compound	symmetry	case	theory	remark	result
nitrided SiO2 on Si(001)	-	O atom (bonded to 2 Si at 1.62 to 1.64 Å with an angle of 129°; 2.8 Å from the defect's centre; 4.9 Å into the amorphous SiO2 from the interface) at a Si dangling bond (backed by three O) with added OH (charge 0; 5.4 Å into the amorphous SiO2 from the interface) in a stack	PBEsol ΔSCF on HSE06 geometries	atoms' shifts narrowly missed their lab check; one small model of the interface	core-level O 1s binding-energy shift (relative to the mean line inside the amorphous SiO2 without the defect) 0.37 eV; initial-state part of the O 1s shift (relative to the mean line inside the amorphous SiO2 without the defect) 0.43 eV; final-state (screening) part of the O 1s shift (relative to the mean line inside the amorphous SiO2 without the defect) -0.06 eV
the reaction RhO(CH2CHCH2)* → RhO* + CH2CHCH2* on Rh(100)	-	-	RPBE//rev-vdW-DF2	this method puts whole depositions too far uphill	reaction energy (each species adsorbed separately) -0.08 eV
Y,P-codoped polar orthorhombic Hf0.5Zr0.5O2 (Pca2₁) with 3.12% Y and 3.12% P on the cation sites	-	zero stress, one Hf15Zr15YPO64 special quasirandom structure (SQS)	DFT (LDA)	not checked against measurements	mean optical permittivity 5.22
HfO2	Pca21	C on O's site next to C on O's site, charge +1, at a 4-fold site of O, C1 symmetry, local vibrational mode: the only one, mainly a stretch of C-C	DFT-r2SCAN	its lab check passed, but had no case like this	isotope shift of the harmonic wavenumber (¹³C in place of ¹²C at both of the defect's C) -62.2 cm-1